AlGaPBi (space group Cc, monoclinic) / PET-MAD-S 1.6 (machine-learned potential) / average volume per atom 26 A^3/atom
LiYPdGe (space group F-43m, cubic) / r²SCAN / E_f -0.8 eV/atom